Computed values

Ba2ZrS4 (space group I4/mmm) by DFT-r2SCAN → volume 28.2 Å³ per atom